First-principles data

r2SCAN gives Re at the Σ5 (210)[001] symmetric tilt grain boundary in fcc Cu (substituting for Cu 1.7 Å from the boundary plane, one solute atom per 0.86 nm²) (remark: this method missed its lab check) a ΔE$_{seg}$ (bulk Cu substitutional reference, negative = exothermic segregation) of -0.07 eV.